{"compound": "Ca2Cu3Ga", "space_group": "Cm", "method": "DFT-r2SCAN", "mean distance between the Cu site and its first-shell neighbors [Å]": 2.876}